First-principles data

a Si vacancy near the interface of nitrided SiO2 on the polar faces of 4H-SiC (3.2 Å into the 4H-SiC from interface 1, the Si face, (0001), of 4H-SiC against nitrided SiO2) was studied in HSE06 (remark: one site in one model; a metastable level; the defect moves or rebonds away from this site; a broken-symmetry spin state; this method missed its lab check), where its transition level above valence band of 4H-SiC (0/-1) equals 2.21 eV.
Within HSE06, interstitial hydrogen near the 4H-SiC(0001)/Al2O3 interface (4.6 Å from interface 2 on the amorphous Al2O3 side, C face (000-1) of 4H-SiC, q = +1: 1 O bonds, q = -1: 1 O bonds) (remark: one site in one model; includes a wider rearrangement of the stack; involves a charge that breaks a bond of the interface's own; the H stays a proton, with its electrons on the stack's own atoms; not converged with the cell's size; its depth differs with its charge; this method missed its lab check) is found to have a transition level above valence band of 4H-SiC (+1/-1) of 0.66 eV, a transition level below conduction band of 4H-SiC (+1/-1) of 2.48 eV, a transition level above valence band of amorphous Al2O3 (+1/-1) of 2.69 eV and a transition level below conduction band of amorphous Al2O3 (+1/-1) of 2.75 eV.